{"compound": "bare Mo(110) versus amorphous Si3N4 with surface densities of 4.3 nm⁻² NH2 and 4.3 nm⁻² NH", "system": "initial uptake of bis(tert-butylimido)bis(dimethylamido)molybdenum after the inhibitor acetic acid (100 Pa; a layer with a one-molecule gap in each cell wherever it stays), precursor at 10 Pa", "method": "transition-state theory on r2SCAN+rVV10 (no better than guessing on published processes)", "remark": "this method missed its lab check on sticking probabilities; first steps on ideal surfaces, not a film's selectivity; one patch of a glass that a learned potential made; the slab has a lower form; this approach missed its lab check on selectivity; uptake on Si3N4 is rough", "log10(R_Mo(110)/R_Si3N4) for uptake at 150 °C": 5.6}